First-principles data

Formula; Symmetry; System; Functional; γ_surf [J/m2]
MgLa2; P4/mmm; (110) surface, 7.9 Å film; PET-OMat-S (machine-learned potential); 0.6